{"formula": "LaNiIr", "sg": "Imma, #74", "case": "(110) face, spin-unpolarized", "xc": "DFT (r2SCAN)", "vacuum work function [eV]": 2.92}
{"formula": "V2GaC", "sg": "P63/mmc", "case": "(10-10) surface", "xc": "DFT (r2SCAN)", "vacuum work function [eV]": 4.31}
{"formula": "ErRh₃Be₂", "sg": "Imma, #74", "case": "(211) face", "xc": "DFT-PBEsol", "vacuum work function [eV]": 4.47}
{"formula": "Zr3Ni2Si3", "sg": "P-62m", "case": "(20-21) surface, no spin", "xc": "DFT (r2SCAN)", "vacuum work function [eV]": 3.87}
{"formula": "LaTiN₂", "sg": "Pmmn, #59", "case": "(101) face", "xc": "DFT (r2SCAN)", "vacuum work function [eV]": 2.57}
{"formula": "PdCd", "sg": "P4/mmm", "case": "(100) surface", "xc": "DFT (r2SCAN)", "vacuum work function [eV]": 3.97}
{"formula": "hcp Cd", "sg": "P6₃/mmc, #194", "case": "(101̄3) face", "lab value": "Cd (hcp (A3), P63/mmc): work function 4.04 eV (photoelectric)", "xc": "r2SCAN+rVV10", "vacuum work function [eV]": 4.10}
{"formula": "LaCuSb₂", "sg": "P4/nmm, #129", "case": "(103) face", "xc": "r2SCAN+rVV10", "vacuum work function [eV]": 3.98}
{"formula": "HfZr₂S", "sg": "P4₂/n, #86", "case": "(120) face", "xc": "DFT (r2SCAN)", "vacuum work function [eV]": 3.45}
{"formula": "Cu13O7", "sg": "P-1", "case": "(001) surface", "xc": "r2SCAN+U", "vacuum work function [eV]": 6.07}
{"formula": "LiCuAl", "sg": "P3̄m1, #164", "case": "(0001) face", "xc": "DFT (r2SCAN)", "vacuum work function [eV]": 3.09}
{"formula": "Ir₃Sn₇", "sg": "Im3̄m, #229", "case": "(321) face", "xc": "DFT (r2SCAN)", "vacuum work function [eV]": 4.47}